{"formula": "orthorhombic zinc monoantimonide", "case": "(010) surface plane, 11.5-Å-thick slab", "xc": "PET-OMAD-S (machine-learned potential)", "E_surf [J/m²]": 0.42}
{"formula": "orthorhombic ZrTiSi4", "sg": "F222", "xc": "PBE", "unit-cell parameter a [Å]": 4.971, "b [Å]": 8.513, "lattice parameter c [Å]": 8.791, "calculated density [g/cc]": 4.489, "nearest-neighbor distance averaged over all atoms [Å]": 2.606, "shortest interatomic contact [Å]": 2.588}
{"formula": "Bi2O2Se", "sg": "I4/mmm", "case": "(101) surface, 3.7 Å film", "xc": "GLLB-SC", "theoretical smallest valence-to-conduction band gap at the same k-point [eV]": 3.670}
{"formula": "trigonal Al6As5P", "sg": "P31m", "case": "(10-10) surface plane, 18.1-Å-thick slab", "xc": "HSE06", "theoretical bandgap [eV]": 2.19}